DFT results

## monoclinic Th4CaN4 (#10)
r²SCAN results
remark: the magnetic order is undecided
largest local moment: 0.08 Bohr magnetons
saturation magnetisation μ_0M_s: 0.03 T
spin polarization ratio at the Fermi energy (absolute value): 15 %

## Y2Ge5 (Immm)
r²SCAN results
shear modulus μ: 53 GPa
E: 131 GPa